Computed values

According to PBEsol, OsAs4 (C2221) has a hole effective mass m_h* harmonically averaged over directions of 0.424 m_e, a VRH shear modulus G of 78.04 GPa, a VRH Young's modulus of 195.3 GPa, a ν (Hill average) of 0.251 and an aggregate compressional wave velocity V_P of 5.223 km/s.
According to PBEsol, TiPt8 (I4/mmm) (remark: without LO-TO splitting) has a highest-frequency Γ mode without LO–TO splitting of 228 cm⁻¹.